crystal, space group, case, method, remark, result, experiment
HfNbTa2Ge2, Cmcm, at 10 GPa, PET-MAD-S 1.6 (machine-learned potential), -, volume 16.7 Å³/atom, -
BaTiTa2O8, P-3m1, -, HSE, -, volume 17.0 Å³/atom, -
Cd2STe, P-4m2, uniaxial [100] strain of +3.6%, Stillinger-Weber (force field), -, "energy relative to the unstrained cell 7.346 meV/atom; uniaxial stress, positive in tension 2.296 GPa", -
Ca3MgO4, Cmmm, -, GGA-PBEsol, -, mean electronic relative permittivity 3.799; long-wavelength refractive index (mean over directions) 1.949, -
BeS, P42/mnm, -, rVV10, -, energy of formation -1.16 eV/atom, BeS (F-43m): formation enthalpy = -56.1 kcal/mol (298 K)
CaCdOSe, P63mc, -, HSE, -, calculated smallest direct gap 2.142 eV; hole mass (harmonic mean over directions) 0.421 m_e, -
Cs3FCl2, P-3m1, -, GGA-PBEsol, -, volume 35.4 Å³/atom, -
Cd2SnSiAsSb3, P1, -, HSE, -, hole mass (harmonic mean over directions) 0.093 m_e; energy of mixing from Cd2Sn2AsSb3 and Cd2Si2AsSb3 in the C2 structure 2.183 meV/atom, -
Sc2SiSe, R-3m, -, r²SCAN, -, phonon-limited resistivity at 300 K 22.5 μΩ cm, -
NbRh, P4/mmm, -, SCAN, -, density of states within about 0.2 eV of the Fermi level 0.770 states/eV per atom; mean Fermi velocity 6.392 10⁵ m/s, -
Ag2CdSiSe4, I-42m, +1% uniaxial strain along [001], HSE, without LO-TO splitting, top optical phonon 419 cm-1, -
Zn3ScS4, Cmmm, -, r²SCAN, -, phonon-limited resistivity at 300 K 35.8 μΩ cm, -
Ca2MgY3Te3Se3, Cm, -, MACE-MPA-0 (machine-learned potential), -, energy of formation -1.53 eV/atom, -
ZrPdNiGe, F-43m, -, SevenNet-0 (machine-learned potential), -, lowest optical phonon at the zone centre (negative if imaginary) 42.35 cm⁻¹, -
Re3Si4, I4/mmm, -, HSE, -, energy of formation -0.34 eV/atom, -
KVCl6, R-3, -, PET-OMAD-S (machine-learned potential), without LO-TO splitting, top optical phonon 344 cm-1, -
Sn2MoSiO6, R3, -, DFT-LDA, -, calculated band gap 0.00 eV, -
Sr3Ti2ZrO9, P-3m1, -, G0W0+BSE, -, binding energy of the lowest direct exciton 0.582 eV; energy of the lowest bright exciton 3.949 eV; refractive index at 589 nm with excitons 2.228, -
Sc2Pt4ZnCd, Cmmm, -, rSCAN, -, density of states within about 0.4 eV of the Fermi level 0.320 states/eV per atom, -
akimotoite (MgSiO3), R-3, -, WC, -, calculated smallest direct gap 6.280 eV, "MgSiO3 (enstatite, Pbca): band gap = 8.8 eV (300 K, normal-incidence specular reflectance)"
Na2Ga2TeSe3, C2, -, SevenNet-0 (machine-learned potential), -, energy of formation -0.79 eV/atom, -
Mg2Al2Se3Te2, P-3m1, -, HSE06+D3(BJ), -, mean electron mass 0.31 m_e, -
Si2GeSn, R3m, at 2 GPa, r²SCAN, -, volume 23.5 Å³/atom, -
SrV2O6, C2/m, -, r2SCAN+D3(BJ), without LO-TO splitting, top optical phonon 927 cm-1, -